First-principles data

| Formula | Case | Functional | Remark | Result |
|---|---|---|---|---|
| the (100) surface of antipolar orthorhombic (Pbca) HfO2 | long axis a, with water at a chemical potential of -1.5 eV from a free molecule's energy at 0 K, lowest termination found | r2SCAN+rVV10 | this method missed its lab check | surface energy 1.74 J/m² |
| the (111) surface of monoclinic (P21/c) ZrO2 | with water at a chemical potential of -1.0 eV from a free molecule's energy at 0 K, lowest termination found | r2SCAN+rVV10 | this method missed its lab check | surface energy 1.08 J/m² |
| (201) surface of antipolar orthorhombic (Pbca) Hf0.5Zr0.5O2 | long axis a, with water at a chemical potential of -1.0 eV from a free molecule's energy at 0 K, lowest termination found | r2SCAN+rVV10 | not checked against measurements | surface energy 1.88 J/m²; water coverage 0 H2O per nm² |